Simulation summary

[HSE12] ScZr2Al [P4/mmm]: elastic stiffness coefficient c33 = 132.9 GPa, elastic stiffness coefficient c44 = 65.79 GPa, polycrystalline Poisson's ratio ν (Hill average) = 0.277